{"compound": "the transition state for diffusion of N into the Al-terminated γ-TiAl(110) surface", "system": "indices of the four-atom cell, 1.5 N atoms/nm², between its most stable site up to 2.15 Å deep and that 2.15 to 5 Å deep", "method": "rev-vdW-DF2", "N vibrational frequency (lower of two transverse modes, frozen lattice) [cm-1]": 409, "wavenumber ν̃ of the higher of two localised N modes across the path in a static lattice [cm-1]": 647}